Calculated properties

HSE06 predicts that the V_{Ge}-As_{Ge} associate in diamond-cubic Ge (Fd3̄m) (lowest-energy configuration for each charge state) has a relaxation volume (charge -2, Fermi level at the valence band top) of -16.9 Å³, a relaxation volume (charge -2, Fermi level at the conduction band bottom) of -33.2 Å³, a slope of the formation energy with tensile biaxial strain in the (001) plane (charge -2, Fermi level at the valence band top, minimum over orientations) of 78 meV/%, a slope of the formation energy with tensile biaxial strain in the (001) plane (charge -2, Fermi level at the valence band top, maximum over orientations) of 142 meV/%, a slope of the formation energy with tensile strain under uniaxial stress along [110] (charge -2, Fermi level at the valence band top, minimum over orientations) of 17 meV/% and a slope of the formation energy with tensile strain under uniaxial stress along [110] (charge -2, Fermi level at the valence band top, maximum over orientations) of 122 meV/%.
HSE06 predicts that the W_{Hf}-F_{O} associate in ordered Hf₀.₅Zr₀.₅O₂ (Pc) (polar orthorhombic phase, Hf and Zr in alternate (001) planes, charge +1, spin 1, on the O site with 2 Hf and 1 Zr at a mean 2.11 Å, about C1 symmetry, nucleus: O with 1 W at 2.07 Å, 2 Zr at 2.15 to 2.28 Å and 1 Hf at 2.23 Å, 2.07 Å from the atom with the most spin) has an isotropic ¹⁷O hyperfine coupling a of 1.19 MHz, an axial ¹⁷O hyperfine coupling b (A∥ = a + 2b) of 2.17 MHz, a net spin on the atom (in its Voronoi cell) of 0.065 electrons and a net p spin on the atom (in its PAW sphere) of 0.017 electrons.
r²SCAN predicts that interstitial H in amorphous In-Ga-Sn-Zn oxide (In:Ga:Sn:Zn = 2:1:1:2) (model 2 (145 atoms/cell), Fermi level at EC, reservoir ½H₂) (remark: a learned potential made the glass; not checked against measurements) has a formation energy at the most stable site (charge +1) of -1.29 eV and a formation energy at the most stable site (charge -1, counting only the hydride at -1) of 1.45 eV.
r²SCAN predicts that (Mg, Ti)-codoped w-GaN with Mg on 16.7% and Ti on 16.7% of cation sites ((0001) film, biaxial strain ε = +2%, one quasi-random cation arrangement in a Ga₃₂Mg₈Ti₈N₄₈ cell) (remark: not checked against measurements) has a lattice constant a of 3.300 Å and a lattice constant c of 5.109 Å.
LAK on r²SCAN geometries predicts that a Ga atom (neighbours O at 1.88, 1.96, 1.97 and 1.98 Å; H at 1.66 Å; nearest metal Zn at 2.91 Å; 1.66 Å from the defect) at an O vacancy holding one H (charge +1; as H on metal; the missing O was bonded to 1 In, 2 Ga and 1 Zn; nearest metals Ga at 2.0 Å, Zn at 2.1 Å, In at 2.3 Å, Ga at 2.4 Å and Ga at 3.4 Å) in amorphous In-Ga-Zn oxide (In:Ga:Zn = 2:3:1) (remark: such values missed their lab check; a learned potential made the glass; includes a lasting rearrangement of the glass) has a quadrupole coupling C_Q of ⁷¹Ga of 20.1 MHz and a field-gradient asymmetry η of 0.77.
DD-PBE0 predicts that H interstitial in amorphous In-Sn-O (In:Sn = 5:1) (remark: a learned potential made the glass; not checked against measurements) has a standard deviation over sites of the transition level (+1/-1, counting only the hydride at -1) of 0.24 eV.
HSE06 predicts that the Si_{Y}-N_{O} associate in bixbyite O₃Y₂ (charge -1, spin 1/2, on the Y site with 6 O at a mean 2.28 Å, about C1 symmetry, nucleus: O with 4 Y at 2.22 to 2.38 Å, 2.38 Å from the atom with the most spin) (remark: this charge is never the stable one) has a net p spin on the atom (in its PAW sphere) of 0.013 electrons.
LAK on r²SCAN geometries predicts that an O atom (bonded to 1 Ga and 3 Zn; 3.53 Å from the defect) at an O vacancy holding two H (charge +2; as one H on metal and a hydroxyl; the missing O was bonded to 1 Ga and 3 Zn; nearest metals Zn at 1.7 Å, Zn at 2.0 Å, Zn at 2.9 Å, Ga at 3.0 Å and Zn at 3.1 Å) in a-Ga-Zn-O (cation ratio Ga:Zn = 1:2) (remark: such values missed their lab check; a learned potential made the glass; includes a lasting rearrangement of the glass; the sign means little, as η is near 1) has a quadrupole coupling C_Q of ¹⁷O of -1.93 MHz.
r²SCAN-D4//ωB97X-D3(BJ) gives the gas-phase dissociative ionization e⁻ + Sc(SMe)3 → Sc(SMe)2 + SMe⁺ (rearranged) + 2 e⁻ (remark: not checked against measurements) a thermochemical threshold energy at 0 K of 11.76 eV.
r²SCAN+rVV10 predicts that ZrCp(NMe2)3 adsorbed on a free monolayer of WS2 (associative (non-dissociative) adsorption at 0.72 nm⁻²) has a deformation energy of the surface of 0.00 eV, a deformation energy of the adsorbate of 0.04 eV, an interaction energy of the deformed adsorbate and surface of -0.78 eV and a nonlocal dispersion term of the adsorption energy of -0.64 eV.
LC-ωPBE-D3(BJ)/SMD//B3LYP-D4 gives Si–Ge bond oxidation by aqueous H₂O₂/HCl in the Si(GeH₃)₂(OH)-GeH₃ cluster model of SiGe (3 extra explicit H2O, preassociated etchant at 1 mol/L, multistep oxidation) (remark: this method missed its lab check) a Gibbs energy of the reactant complex relative to the separated reactants (25 °C) of 20.4 kJ/mol, a Gibbs energy of the intermediate relative to the separated reactants (adduct, 25 °C) of 52.5 kJ/mol and a Gibbs energy of the product complex relative to the separated reactants (25 °C) of -440.4 kJ/mol.
r²SCAN-D4//ωB97X-D3(BJ) gives gaseous Nb(tBu)Cl4 (name: (tert-butyl)tetrachloroniobium) (remark: not checked against measurements) a vertical ionization energy of 9.28 eV, an adiabatic ionization energy (the cation is in loosely held pieces) of 7.47 eV, a vertical electron affinity of 2.17 eV, an adiabatic electron affinity of 2.57 eV and an anion vertical detachment energy of 2.70 eV.
r²SCAN with a full core hole predicts that an O atom (of a hydroxyl; neighbours Ga at 1.88 Å (which has 5 O), Zn at 2.12 Å (4 O); H at 0.970 Å; 0.97 Å from the defect) at interstitial H (charge +1; as a hydroxyl; nearest metals Ga at 2.4 Å, Zn at 2.7 Å, Ga at 2.8 Å, Zn at 2.8 Å and Ga at 3.4 Å) in amorphous Ga-Zn oxide (Ga:Zn = 1:1) (remark: such values missed their lab check; a learned potential made the glass) has a shift of the onset of the O K-edge absorption (relative to the same atom without the defect) of 1.95 eV and a shift of the centroid of the O K-edge absorption (relative to the same atom without the defect) of 0.62 eV.
rev-vdW-DF2 gives one zinc atom incorporated on the silicon sublattice of NiSi at 3.3 Å below the Ni/Si-terminated (010) face (axes chosen so that b < a < c) (remark: this method missed its lab check on pure metals) a substitution energy (Zn taken from solid Zn, Si returned to solid Si) of 0.64 eV and a segregation energy (from the like site 5.0 Å deep, negative if this site is favored) of -0.06 eV.
r²SCAN predicts that an O atom (bonded to 3 In; to 4 In without the defect; 3.79 Å from the defect) at an O vacancy holding two H (charge 0; as two H on metals; the missing O was bonded to 3 In; nearest metals In at 2.0 Å, In at 2.1 Å, In at 2.2 Å, In at 3.3 Å and Zn at 3.3 Å) in a-In-Zn-O (cation ratio In:Zn = 5:1) (remark: not checked against measurements; a learned potential made the glass; with the core hole its sign may differ) has an initial-state O 1s binding-energy shift (relative to its element's mean in the defect-free film) of 0.04 eV and an initial-state O 1s binding-energy shift (relative to the same atom without the defect) of -0.17 eV.
PBEsol + Kubo-Greenwood predicts that randomly distributed Sn_W substitutional defects in W (Im3̄m) (mean over directions with stationary atoms, 6.0 defects for every 100 sites of the host lattice) (remark: spin-orbit coupling, which is left out, would probably raise it) has a residual resistivity of 73.0 μΩ cm and a residual resistivity per defect concentration of 12 μΩ cm per % of sites.
r²SCAN gives the Mg_{Al}-Ga_{Al} associate in α-Al₂O₃ (R3̄c) (charge state -1) (remark: such values missed their lab check) an initial-state O 1s binding-energy shift from the perfect crystal (one atom 1.4 Å from the defect's centre, the lower in value of 2 sorts there) of -0.93 eV, an initial-state O 1s binding-energy shift from the perfect crystal (one atom 1.4 Å from the defect's centre, the higher in value of 2 sorts there) of -0.66 eV, an initial-state O 1s binding-energy shift from the perfect crystal (one atom 2.3 Å from the defect's centre, the lower in value of 2 sorts there) of -0.88 eV, an initial-state O 1s binding-energy shift from the perfect crystal (one atom 2.3 Å from the defect's centre, the higher in value of 2 sorts there) of -0.40 eV, an initial-state O 1s binding-energy shift from the perfect crystal (one atom 2.6 Å from the defect's centre, the lower in value of 2 sorts there) of -0.98 eV and an initial-state O 1s binding-energy shift from the perfect crystal (one atom 2.6 Å from the defect's centre, the higher in value of 2 sorts there) of -0.15 eV.
HSE06 on r²SCAN geometries gives a Zn atom (bonded to 4 O; 3.79 Å from the defect) at an O vacancy holding one H (charge +1; as H on metal; the missing O was bonded to 2 Ga and 1 Zn; nearest metals Ga at 1.8 Å, Ga at 2.2 Å, Zn at 2.4 Å, Ga at 2.9 Å and Ga at 3.1 Å) in amorphous Ga-Zn oxide (Ga:Zn = 5:1) (remark: such values missed their lab check; a learned potential made the glass) a quadrupole coupling C_Q of ⁶⁷Zn of -20.7 MHz.
B2GP-PLYP-D3(BJ)//ωB97X-D3(BJ) predicts that the gas-phase dissociative electron attachment e⁻ + YCl2(OtBu) → YCl(OtBu)⁻ + Cl (remark: not checked against measurements) has a thermochemical threshold energy at 0 K of 4.15 eV.
r²SCAN predicts that a free-standing (101̄1) nanofilm (thickness 0.78 nm) of NbSi₂ (P6₂22) (20 atomic layers, symmetric Si termination, as-cut d12 = 0.67 Å to the subsurface Si layer) (remark: partly reconstructed from the ideal cut) has a density of states at the Fermi level of 0.255 states/(eV atom).
RPBE//r²SCAN+rVV10 gives a neutral Al atom on Si's site in strained H:Si(001)-2×1 (ε∥ = −3.0%) (cell area 2.22 nm²) (remark: r2SCAN+rVV10 missed its lab check) a segregation energy from the ninth atomic layer to the top atomic layer (negative if favourable) of -0.24 eV, a segregation energy from the ninth atomic layer to the second atomic layer (negative if favourable) of -0.04 eV, a segregation energy from the ninth atomic layer to the third atomic layer (between the dimer rows) (negative if favourable) of -0.25 eV, a segregation energy from the ninth atomic layer to the third atomic layer (under a dimer row) (negative if favourable) of 0.13 eV, a segregation energy from the ninth atomic layer to the fourth atomic layer (between the dimer rows) (negative if favourable) of -0.15 eV and a segregation energy from the ninth atomic layer to the fourth atomic layer (under a dimer row) (negative if favourable) of 0.17 eV.
PBE0-D3(BJ)//ωB97X-D3(BJ) gives the gas-phase dissociative ionization e⁻ + Hf(iPr)(NMe2)3 → Hf(NMe2)3 + iPr⁺ + 2 e⁻ (remark: not checked against measurements) a thermochemical threshold energy at 0 K of 10.27 eV.
GGA-PBEsol gives the band of the skeletal bend at CH bonded to two C and Hf (mixed with the bend of CH bonded to two C and Hf; the highest in wavenumber of 3 such; 2 modes per cell) at the reacting site after the step Si-H* + Hf(MeCp)2Me(OMe) → Si-Hf(MeCp)2(OMe)* + CH4 on dimerized Si(100) slab (2×1 reconstruction, one terminal H per dimer atom) (1.2 nm² surface cell) (remark: not checked against measurements; the product may have lower forms; rough, from few k-points) an infrared intensity (per cell, summed over both in-plane directions) of 16 km/mol.
r²SCAN predicts that the Si vacancy (V_Si) near the SiO₂/4H-SiC(11̄00) interface (0.2 Å into the 4H-SiC from interface 2, at a site bonded to 3 C + 1 O, Fermi level at the VBM of 4H-SiC, against Si) (remark: one site in one model; not checked against measurements) has a formation energy (charge -2) of 11.37 eV, a formation energy (charge -3) of 14.15 eV and a formation energy (charge -4) of 17.45 eV.
transition-state theory on ωB97M-V//r²SCAN+rVV10 predicts that the reaction O-Co(C5H5)* + H2S → O-Co(SH)* + CpH (co-reactant's ligand exchange; following O-H* + CoCp2 → O-Co(C5H5)* + CpH; the grafted Co is bonded to one O and one OH of the surface) on α-cristobalite SiO₂(101) terminated by 4.9 non-geminal single silanol groups per nm² (1.63 nm² supercell) (remark: r2SCAN+rVV10 missed its lab check on barriers; a higher saddle may lie on the way; a spin crossing wasn't calculated; its electronic state is in doubt; the reference surface isn't in its lowest form) has a log10 of the rate of crossing the barrier in s⁻¹ (from the gas at 1 Torr, per free site, 100 °C) of -4.8, a log10 of the rate of crossing the barrier in s⁻¹ (from the gas at 1 Torr, per free site, 200 °C) of -3.5, a log10 of the rate of crossing the barrier in s⁻¹ (from the gas at 1 Torr, per free site, 300 °C) of -2.7 and a log10 of the rate of crossing the barrier in s⁻¹ (from the gas at 1 Torr, per free site, 400 °C) of -2.0.
LAK on r²SCAN geometries gives an O atom (bonded to 4 In; 2.79 Å from the defect) at interstitial H (charge -1; as a hydroxyl; nearest metals Zn at 2.5 Å, In at 2.7 Å, Zn at 2.7 Å, Zn at 2.8 Å and In at 3.1 Å) in amorphous multicomponent oxide with In, Ga and Zn cations in a mole ratio of 2:1:3 (remark: such values missed their lab check; a learned potential made the glass; metals trap two of the electrons, and in HSE06 such forms are almost never as stable as charge +1; includes a lasting rearrangement of the glass) a quadrupole coupling C_Q of ¹⁷O of 2.27 MHz.
r²SCAN predicts that an excess Bi atom in non-crystalline Ta₅₀Si₂₀N₃₀ (atom relaxed after insertion at the largest voids, unweighted mean over sites) (remark: a learned potential made the glass) has a Bader charge of Bi (at the easiest hop's saddle) of -0.36 e, a Bader volume of Bi (at the easiest hop's saddle) of 25.2 Å³, a magnetic moment of Bi (at the easiest hop's saddle) of 0 μB and a distance from Bi to its nearest atom (at the easiest hop's saddle) of 2.65 Å.
ωB97M-V/C-PCM//B3LYP-D4 gives the aqueous cleavage of the Si-N bond of SiCl(OH)2-NHSiH3 (a cluster model of nitride with leftover Cl) by F⁻ with NH4⁺ (3 extra explicit H2O, [preassociated etchant] = 1 M, associative mechanism) (remark: this method missed its lab check) a Gibbs energy of the third intermediate relative to the separated reactants (adduct, 25 °C) of 10.5 kJ/mol, a Gibbs energy of the fourth transition state relative to the separated reactants (Si-N breaks, 25 °C) of 20.6 kJ/mol and a Gibbs energy of the product complex relative to the separated reactants (25 °C) of -14.3 kJ/mol.
HSE06 predicts that O_{N} in sinoite (N₂OSi₂) (N↑ − N↓ equivalent to 1 μB at q = -2 and 0 μB at q = -3) (remark: one charge is never the lowest (negative U)) has a transition level above valence band (-2/-3) of 5.97 eV and a transition level below conduction band (-2/-3) of 0.63 eV.
RPBE//r²SCAN+rVV10 predicts that the reaction O-H* + In(acac)3 → O-In(acac)2* + Hacac (first ligand exchange) on hydroxylated wurtzite ZnO(0001), with 5.6 bridging OH per nm² (1.08 nm² cell) (remark: not checked against measurements; the polar slab has an unscreened field) has a reaction energy (from the separated reactants to the separated products) of 0.95 eV, a reaction energy (from the separated reactants to the separated products, at the best site found) of 0.47 eV, a reaction energy (from the separated reactants to the adsorbed products, before desorption) of 1.50 eV and a desorption energy of the gaseous product of -0.54 eV.
PBEsol on r²SCAN geometries predicts that Ta impurity in B₂Zr (P6/mmm) (chemical potentials bounded by the elemental phases or spontaneous vacancy formation, competing compounds not considered) (remark: the same calculation in r2SCAN missed its lab check; may not be converged with the cell's size; this route is in doubt) has an equilibrium activation energy of diffusion by Zr vacancies, from its most stable site (Zr-rich) of 12.46 eV and an equilibrium activation energy of diffusion by Zr vacancies, from its most stable site (B-rich) of 9.22 eV.
r²SCAN predicts that the defect pair of copper and off-center fluorine, each replacing one ruthenium atom, in Ru (P6₃/mmc) (3.57 Å pair in a 96-site cell, parent sites 4.27 Å apart, 3 host atoms common to both first shells, F–Ru coordination number 3) (remark: this method missed its lab check on indium's pairs in Cu and Ag; may include binding to the vacancy beside F) has a binding energy (positive if they attract) of 0.031 eV.